Computed values

At the PBE+D3(BJ) level, Hf_Zr in zirconium molybdenum sulfide (ZrMoS4) (#59) (1/4 substitution) shows a lattice parameter a of 3.312 Å, a unit-cell edge length b of 11.77 Å, a c of 5.852 Å, a mean distance between the dopant and its 6 nearest neighbours of 2.528 Å and a lattice volume change on a per-atom basis of -0.172 %.